{"formula": "O2* on PhEt-covered Ru(10-15) (1.8 PhEt nm⁻²)", "case": "1.69 nm² cell, PhEt: ethylbenzene", "xc": "optB88-vdW//rev-vdW-DF2", "remark": "the same calculation in rev-vdW-DF2 missed its lab check on clean surfaces; an adsorbed state may be short-lived; only a state on top of the layer, and a chemisorbed one may have been missed; it may split as it lands", "binding energy to the surface (negative if bound) [eV]": -0.37}